Computed values

With r2SCAN, we obtain for a bromine-on-carbon substitution (Br_C) in 3C-silicon carbide (F-43m) (defect charge of +3) an off-center displacement of Br of 0.00 Å.